{"formula": "Tl3AsSe2S", "sg": "Cm", "xc": "PW91", "remark": "doubtful: it includes the strain energy of another functional's geometry", "formation energy referenced to the R3m phases of Tl₃AsSe₃ and Tl₃AsS₃ [meV per atom]": 3.750}
{"formula": "Tl₃AsSeS₂", "sg": "No. 8", "xc": "PET-OMAD-S (machine-learned potential)", "remark": "doubtful: the cell and its end members may not have kept one structure", "formation energy referenced to the R3m phases of Tl₃AsSe₃ and Tl₃AsS₃ [meV per atom]": -1.118}